First-principles data

Si-I, substitutional antimony next to interstitial silicon (Sb_Si–Si_i), charge 0, spin 1/2, about Cs symmetry, nucleus: Si with 4 Si at 2.32 to 2.37 Å, 5.08 Å from the atom with the most spin, mean of 2 alike
functional: r2SCAN on HSE06 geometries
remark: the isotropic part lacks core polarization
isotropic HFCC of ²⁹Si: -45.5 MHz
anisotropic ²⁹Si hyperfine constant b (A∥ = a + 2b): -3.46 MHz